AlN (P63mc), ordered alloy with cadmium at a site fraction x = 1/8 on the aluminum sublattice, wurtzite, charge-neutral Al7CdN8 supercell, space group P3m1, (10-10)[-12-10] shear, other stress components relaxed by r²SCAN -> magnetic moment (per 16-atom cell, at 0% shear strain) 1 μB, magnetic moment (per 16-atom cell, at 1.4% shear strain) 1 μB, magnetic moment (per 16-atom cell, at 3.5% shear strain) 1 μB, magnetic moment (per 16-atom cell, at 7% shear strain) 1 μB, magnetic moment (per 16-atom cell, at 10.5% shear strain) 1 μB, magnetic moment (per 16-atom cell, at 14% shear strain) 1 μB